DFT results

PBE run on Ta₅In₃ in Im3̄m, #229 (remark: doubtful: it includes the strain energy of another functional's geometry) finished: enthalpy of mixing ΔH_mix with respect to pure Im3̄m tantalum and Im3̄m indium = 367.8 meV/atom